First-principles data

r2SCAN predicts that tetragonal NiCuZn2 (101) (space group P4/mmm) (without spin polarization) has a surface energy of 1.60 J/m2.

derived from HSE06, and from the study of doping limits (r2SCAN+rVV10, against HSE06's band edges) gives monoclinic Mg2HgCdS4 (space group Pc) a span between the two doping limits of 2.28 eV.

r2SCAN predicts that Lu2MgS4 thiospinel (100) has an adsorption energy of H2O by the try's functional of -1.48 eV.

PBEsol predicts that hexagonal BaTaS3 (space group P6_3/mmc) has an energy of formation of -1.57 eV/atom.

HSE06 gives triclinic La7YNb24O72 (space group P1) a calculated band gap of 3.42 eV.

r2SCAN gives monoclinic Zr2Ti2C3 (space group C2/m) a bulk modulus of 186 GPa.

r2SCAN predicts that cubic Nb2ReOs (110) (space group Fm-3m) has a surface energy of 2.54 J/m2.

r2SCAN gives triclinic Sc11Ga20MoO48 (space group P1) a net moment of 0.04 μB/atom.

PBEsol gives tetragonal RbPt5Ge2 (space group P4/mmm) a shear modulus of 29 GPa and a Young's modulus of 76 GPa.

r2SCAN gives monoclinic BaAu2Bi2 (space group P2_1/m) a density of 10.89 g/cm³, an energy above competing phases of -8 meV/atom, a cohesive energy of 3.25 eV/atom and a states at Fermi level of 0.35 per eV per atom.

r2SCAN predicts that hexagonal Mg3Zr5C (10-10) (space group P6_3/mcm) has a surface energy of 1.25 J/m2.

r2SCAN+U ΔSCF predicts that Gd(OH)2Cl (space group P21/m) has a Stokes shift of Ce³⁺ of 0.62 eV.